formula	space group	case	functional	result
FeNi4	Immm, no. 71	+3% (100) biaxial strain, out-of-plane dimension fixed	PET-OMat-S (machine-learned potential)	lowest optical-branch frequency at the BZ center (negative for an imaginary mode) 106.9 cm⁻¹
BaSrAl2Ga2O8	P-3	+1% biaxial strain in the (0001) plane, other dimensions held	WC	calculated Eg 3.37 eV